Simulation summary

PBEsol run on Sr4MoFe3O12 (P4/mmm) finished: lattice constant a = 5.462 Å, lattice constant c = 7.669 Å, density = 5.850 g/cm³, mean distance to the nearest neighbour = 2.059 Å, shortest distance from Mo to its first shell of neighbours = 1.903 Å, longest distance from Mo to its first shell of neighbours = 1.917 Å
vdW-DF-cx run on Cd1 Ge1 Mg1 O6 Sn1 (R3, no. 146), +3% biaxial strain parallel to (0001), zero out-of-plane strain finished: hole mass (harmonic mean over directions) = 1.984 m_e, energy relative to the unstrained cell = 24.94 meV/atom, mean in-plane stress, positive in tension = 10.92 GPa
PBEsol run on Co2ZrSnH6 (Amm2) finished: formation energy = -0.1 eV/atom
r2SCAN run on WMoO6 (P4mm), -2% biaxial strain in the (001) plane finished: calculated band gap = 0.5 eV
PBE run on C1 Hf1 Si1 Ti1 (R3m, no. 160), +4.5% biaxial strain parallel to (0001), zero out-of-plane strain finished: calculated band gap = 0.0 eV
PBEsol run on NbV4Si3 (I4/mcm), +2.4% biaxial strain in the (001) plane finished: density of states within about 0.4 eV of the Fermi level = 0.772 states/eV per atom, energy relative to the unstrained cell = 20.71 meV/atom, mean in-plane stress, positive in tension = 9.974 GPa
PBEsol run on Br4 Co1 Cr1 (Cmmm, no. 65) finished: volume = 22 Å³/atom
PBEsol run on CsGaSeTe (Fmmm) finished: formation energy = -0.9 eV/atom
WC run on B1 zirconium(III) nitride finished: density of states within about 0.2 eV of the Fermi level = 0.327 states/eV per atom, mean Fermi velocity = 10.35 10⁵ m/s
revPBE run on Cd1 Mg1 S1 Se1 (Pmm2, no. 25) finished: volume = 27 Å³/atom
PBEsol+D3(BJ) run on B1 Ga2 P3 (Imm2, no. 44) finished: mean electron effective mass = 0.33 m_e
HSE06 run on BiBr₃ (bismuth(III) bromide), two-dimensional structure finished: calculated band gap = 3.8 eV
GW (G0W0 from PBEsol) run on BaGeO₃ (barium metagermanate) (Amm2, no. 38), in the BaSiO₃ lattice finished: calculated band gap = 4.1 eV
PBE run on Pb2SSe (R-3m), +0.75% biaxial strain in the (0001) plane finished: energy relative to the unstrained cell = 0.709 meV/atom, mean in-plane stress, positive in tension = 0.550 GPa
PBE+D4 run on As1 B4 N3 (Pmm2, no. 25), biaxially strained by +1% in the (100) plane finished: calculated band gap = 0.0 eV
PBE run on TaWCo (P3m1), on the lattice of TaWMo finished: density of states within about 0.2 eV of the Fermi level = 1.544 states/eV per atom, mean Fermi velocity = 2.005 10⁵ m/s, spin polarisation near the Fermi level = 11.84 %, largest spin moment on one atom = 0.967 μB